Simulation summary

1. IrOsS4 (space group No. 10), at 1 GPa: rVV10 longest Os–X distance (X = first-shell neighbor) 2.402 Å, change in cell volume -1.599 %